- BN (F-43m), interstitial Si, charge +2: r2SCAN on-site IFC of Si (softest axis) 41.1 eV/Å², on-site force constant of Si along the intermediate principal axis 46.0 eV/Å², on-site force constant of Si along the stiffest direction 49.4 eV/Å²